DFT results

compound & space group & system & theory & remark & density of states within about 0.2 eV of the Fermi energy [states/eV per atom] \\
\hline
Pt2CuAl intermetallic & I4/mmm & (100) slab, 9.9 Å film & GGA-PBEsol & - & 0.372 \\
TiNbRu2 intermetallic & P4/mmm & (110) slab, 4.3 Å film & r²SCAN & doubtful & 0.763 \\
calcium silver gallium nitride (Ca2AgGaN) & P21/m & (001) slab, 14.7 Å film & r²SCAN & - & 0.321 \\
zirconium ruthenium germanide (Zr2RuGe2) & P4/mbm & (100) slab, 6.4 Å film & GGA-PBEsol & - & 0.691 \\